DFT results

RPBE//r²SCAN+rVV10 predicts that the reaction N2(g) → N2* (addition to dangling bonds; one N atom bonds to each site) at an atom of a step's edge and the lower terrace's nearest (bare Si and bare C) on 4H-SiC(000-1) with single-bilayer steps and hydrogen passivation everywhere but the reaction site (lateral cell area of 2.62 nm²) (remark: not checked against measurements; one of the step's bonds has already formed) has an adsorption energy before reaction (negative if bound) of 0.05 eV.